{"compound": "Ta2ZrSi3C6", "space_group": "No. 156", "method": "r²SCAN-L", "average volume per atom [A^3/atom]": 12.6}